With HSE06, we obtain for sodium at the chromium position (NaCr) in cubic CrN (1/16 substitution) (remark: not the ground state; doubtful) a net magnetic moment of the simulation cell (spin only) of 43 μB.
With r2SCAN+rVV10, we obtain for a neutral vacancy on the potassium sublattice (VK) (9-fold site) in TaK7As4 (space group Pmn2_1) (24-atom simulation cell, with respect to the elemental phases) an energy of formation of 1.23 eV.